Computed values

r²SCAN run on cubic AlCoY4 (space group No. 216) finished: volume = 24.9 Å³/atom